Simulation summary

Crystal	Symmetry	Method	Long-wavelength refractive index	ε$_{inf}$	Optical constant n at 589 nm	Long-wavelength birefringence	Δn(589 nm)	Abbe's number
F6 Pb1 Sr2	No. 71	r²SCAN shifted to the HSE06 gap with spin–orbit coupling	1.60	2.56	1.62	0.001	0.001	48